Computed values

Fr8Pd4SbAs3 [Imm2]
functional: PET-MAD-S 1.6 (machine-learned potential)
shear modulus (Hill average): 6.21 GPa
Young's modulus (Hill average): 17.02 GPa
highest zone-centre vibration of the computed cell: 245.4 cm⁻¹
energy of mixing from Fr2PdAs and Fr2PdSb in the Amm2 structure: -1.945 meV/atom
Poisson's ratio (Hill average): 0.371
longitudinal speed of sound in a polycrystal: 2.064 km/s

Ba2MgAl2As4 [C2/m]
functional: MACE-MPA-0 (machine-learned potential)
shear modulus (Hill average): 22.36 GPa
Young's modulus (Hill average): 57.72 GPa
Poisson's ratio (Hill average): 0.291
longitudinal speed of sound in a polycrystal: 4.060 km/s
transverse speed of sound in a polycrystal: 2.206 km/s
elastic Debye temperature: 246.7 K

rhombohedral SbP3 [R3]
functional: DFT (PBEsol)
shear modulus (Hill average): 17.86 GPa
Young's modulus (Hill average): 46.56 GPa
elastic constant C11: 72.37 GPa
elastic constant C12: 37.11 GPa
elastic constant C13: 27.49 GPa
elastic constant C33: 43.39 GPa

cubic ordered AlSb0.75P0.25 [P-43m]
functional: SOGGA11
shear modulus (Hill average): 27.40 GPa
Young's modulus (Hill average): 71.63 GPa
energy of mixing from AlP and AlSb in the F-43m structure: 45.32 meV/atom
Poisson's ratio (Hill average): 0.307
Vickers hardness (empirical estimate): 4.137 GPa
longitudinal speed of sound in a polycrystal: 5.027 km/s

monoclinic BaAgAl2 [C2/m]
functional: PET-OMAD-S (machine-learned potential)
shear modulus (Hill average): 27.10 GPa
Young's modulus (Hill average): 66.83 GPa
Poisson's ratio (Hill average): 0.233
longitudinal speed of sound in a polycrystal: 4.018 km/s
transverse speed of sound in a polycrystal: 2.371 km/s
elastic Debye temperature: 264.8 K

Rb2CdSbH [P21/m]
functional: DFT (PBEsol)
shear modulus (Hill average): 8.46 GPa
Young's modulus (Hill average): 21.29 GPa
Poisson's ratio (Hill average): 0.258
longitudinal speed of sound in a polycrystal: 2.537 km/s
transverse speed of sound in a polycrystal: 1.448 km/s

tetragonal ordered MgS0.5Te0.5 [I-42d]
functional: DFT (r2SCAN)
shear modulus (Hill average): 17.22 GPa
Young's modulus (Hill average): 46.16 GPa
elastic constant C11: 61.10 GPa
elastic constant C12: 41.50 GPa
elastic constant C13: 41.66 GPa
elastic constant C33: 60.72 GPa

orthorhombic RuCoNi [Pmm2]
functional: MACE-MPA-0 (machine-learned potential)
shear modulus (Hill average): 117.0 GPa
Young's modulus (Hill average): 299.5 GPa
Poisson's ratio (Hill average): 0.280
longitudinal speed of sound in a polycrystal: 6.200 km/s
transverse speed of sound in a polycrystal: 3.425 km/s
elastic Debye temperature: 494.4 K